Si$_{0.5}$Ge$_{0.5}$(100)-(2×1), one H on each dimer atom, with 1.6 H nm⁻² subsequently substituted by F, 1.23 nm² cell; r²SCAN+rVV10 (remark: from a provisional projection; one random arrangement of the alloy); average ICOHP of intact back bonds to Ge and Si before modification, for surface Si that bonds to 1 added F -5.32 eV; average ICOHP per intact back bond to Ge or Si on the modified surface, for surface Si coordinated by 1 added F -5.46 eV